Hg2ZnTe3 (C2), -2% biaxial strain in the (100) plane by DFT (PBEsol) -> longest Te bond length in the first coordination shell 3.038 Å, out-of-plane strain normal to (100) 1.739 %